Calculated properties

Formula  Space group  System  Functional  Remark  Result
nickel monosilicide  #59  Ni-site Mo, 1 in 16  hybrid DFT (HSE06)  -  DOS within ~0.4 eV of EF 0.173 states/eV per atom
La2AgAl7  #115  -  DFT (r2SCAN)  -  DOS within ~0.4 eV of EF 0.328 states/eV per atom
TaPdNiTe3  #11  -  HSE06+D3(BJ)  doubtful: it includes the strain energy of another functional's geometry  ΔEf -0.46 eV/atom
CaSc2SiN4  #63  neutral vacant Sc site, 48-atom cell  HISS  doubtful  calculated largest energy gap near the Fermi level 0.959 eV
Pb4AsI5  #2  neutral vacant Pb site (next to 1 As and 5 I), 30-atom cell  DFT (r2SCAN)  -  average displacement of first-nearest-neighbor atoms away from the defect site -0.032 Å; largest host-atom relaxation distance 0.196 Å
TaNb2Mn3  P4/mmm  neutral Mn vacancy (next to 4 Nb and 4 Ta), 24-atom cell, from the pure elements  hybrid DFT (HSE06)  doubtful: it includes the strain energy of another functional's geometry  ΔEf 1.23 eV
PdIn6  P4/mmm  Sn substituting for In (site 1 of 3), 1 in 24  hybrid DFT (HSE06)  -  DOS within ~0.4 eV of EF 0.406 states/eV per atom
SrCu3O4  #123  -  HSE12s  -  maximum local spin moment 0.817 μ_B
SrNiSi2  -  (11-20) film, about 10 Å thick (on the ordered crystal's own axes), with Ir for the outermost Ni  hybrid DFT (HSE06)  -  work function Φ 3.43 eV
TeSe2  #166  sheet, 1 layer  optPBE-vdW  -  energy of cleavage 0.33 J/m2
NiRh2S4  I41/amd  -  DFT (LDA)  -  DOS within ~0.4 eV of EF 0.582 states/eV per atom
AuCuF6 (010) surface  #14  11.0 Å film  vdW-DF2  doubtful: it includes the strain energy of another functional's geometry  surface energy γ 0.50 J/m2
CaLa2Zn  #99  -  PET-MAD-S 1.6 (machine-learned potential)  -  ΔEf -0.12 eV/atom
Sc5GeTe4 (100) surface  #87  9.1 Å film  HSE03  doubtful: it includes the strain energy of another functional's geometry  surface energy γ 0.80 J/m2
Rb2TlBr3 (100) surface  #71  9.5 Å film  hybrid DFT (HSE06)  -  conduction band minimum below the vacuum level 1.24 eV
BaPdInSn2  -  (100) film, about 10 Å thick (on the ordered crystal's own axes), with Ga for the outermost In  HSE12s+SOC  -  DOS within ~0.2 eV of EF 0.444 states/eV per atom